First-principles data

Q: What does vdW-DF2 give for the (001) surface of ZrKF5 (space group Immm) (13.7 Å thin film)?
A: The E_vac − E_CBM is 3.8 eV.

Q: What does DFT-HSE06 give for substitutional Se on the I site (Se(I)) in a sheet of SrHI (on 1 of 8 sublattice sites) (remark: doubtful)?
A: The E_vac − E_CBM is 5.4 eV.

Q: What does PBEsol+D3(BJ) give for an isolated sheet of GaGeSe (space group R-3m) (2-layer stack)?
A: The E_vac − E_CBM is 4.6 eV.

Task: estimate the TASK result for an isolated sheet of CdCa2I6 (space group P-31m) (number of layers: 1).
Answer: E_vac − E_CBM 3.0 eV

Q: What does PBEsol+D3(BJ) give for the (001) surface of CuP2 (space group P2_1/c) (13.7 Å thin film)?
A: The E_vac − E_CBM is 5.2 eV.

Q: What does DFT-PBEsol give for the (100) surface of Hg3SeTe2 (space group I-4m2) (4.5 Å thin film)?
A: The E_vac − E_CBM is 4.1 eV.

Task: estimate the DFT-r2SCAN result for the (11-20) surface of AlBN2 (space group R3m) (4.3 Å thin film).
Answer: E_vac − E_CBM 3.3 eV

Q: What does HSE03 give for the (100) surface of ordered InP0.2As0.8 (space group Imm2) (8.5 Å thin film)?
A: The E_vac − E_CBM is 3.9 eV.

Q: What does DFT (LDA) give for the (010) surface of CdMgSSe (space group Pm) (10.4 Å thin film)?
A: The E_vac − E_CBM is 4.2 eV.

Q: What does DFT-r2SCAN give for the (100) surface of BeZnSn2As4 (space group I-42m) (11.5 Å film)?
A: The E_vac − E_CBM is 4.4 eV.

Q: What does DFT-PBEsol give for the (001) surface of InHBr (space group C2/m) (13.4 Å film)?
A: The E_vac − E_CBM is 3.0 eV.

Task: estimate the DFT-PBEsol result for an isolated sheet of ThNI.
Answer: E_vac − E_CBM 3.3 eV